Simulation summary

We ran rev-vdW-DF2 on the step in which adsorbed Ir(C₂H₅)Cl₂ and adsorbed H react to give adsorbed IrCl₂ and adsorbed C₂H₆ on Ir(111) and found that its transition-state Ir–C bond length for the bond being broken is 2.19 Å, its carbon-hydrogen distance in the activated complex (bond being formed) is 1.53 Å, its imaginary frequency of the transition state (magnitude, rigid slab) is 716 cm-1, its net Bader charge of the adsorbate at the transition state is -0.20 e and its zero-point vibrational energy correction to the forward reaction barrier is -0.01 eV.
When Ir(CO)(a) → Ir(a) + CO(a) on the IrAl(110) surface terminated by both Al and Ir is calculated with rev-vdW-DF2, the transition-state Ir–C bond length for the bond being broken is 2.38 Å, the imaginary frequency of the transition state (magnitude, rigid slab) is 209 cm-1, the net Bader charge of the adsorbate at the transition state is -1.31 e and the zero-point vibrational energy correction to the forward reaction barrier is -0.04 eV.
We ran rev-vdW-DF2 on the reaction Ir(CH₂CHCH₂)₂(CH₂CHCH)* → Ir(CH₂CHCH₂)₂* + CH₂CHCH* on Si-terminated IrSi(011) (axes b < a < c) and found that its transition-state Ir–C bond length for the bond being broken is 2.73 Å, its imaginary frequency of the transition state (magnitude, rigid slab) is 190 cm-1, its net Bader charge of the adsorbate at the transition state is -2.69 e and its zero-point vibrational energy correction to the forward reaction barrier is -0.04 eV.